{"compound": "dried non-crystalline SiO2 with strained, surface-exposed Si and free OH at an areal density of 1.4 nm⁻²", "system": "C atom (in C6H15O3Si; bonded to 2 H, O and C; one of 3 alike) of reacted Si(OEt)4 (split into C6H15O3Si (on O) and C2H5O (on Si)), adsorbate coverage of 0.69 per nm²", "method": "HSE06 ΔSCF on r2SCAN+rVV10 geometries", "remark": "its lab check passed, but had no case like this; one small patch, and a learned potential made the glass; the surface is metastable, as it has a lower form; other products may be lower", "core-level C 1s binding energy (from the vacuum level of the adsorbate-free surface, calibrated to one measured line) [eV]": 292.39}
{"compound": "pristine Ru(0001)", "system": "C atom (in C3H9Si; bonded to 3 H and Si) of reacted SiHMe3 (split into C3H9Si (on Ru) and H (on Ru)), adsorbate coverage of 0.99 per nm²", "method": "PBEsol ΔSCF on r2SCAN+rVV10 geometries", "remark": "its lab check passed, but had no case like this; other products may be lower", "core-level C 1s binding energy (from the Fermi level, calibrated to one measured line) [eV]": 283.60}
{"compound": "surface-hydroxylated m-HfO2(-111) (2.3 OH_t and 2.3 OH_br per nm²)", "system": "C atom (in C8H13HfO; bonded to 3 H and Hf, and to Hf of the surface) of the adsorbed product of the step O-H* + Hf(MeCp)2Me(OMe) → O-Hf(MeCp)Me(OMe)* + MeCpH, adsorbate coverage of 0.76 per nm²", "method": "HSE06 ΔSCF on r2SCAN+rVV10 geometries", "remark": "its lab check passed, but had no case like this; the product may have lower forms", "core-level C 1s binding energy (from the vacuum level of the adsorbate-free surface, calibrated to one measured line) [eV]": 288.44}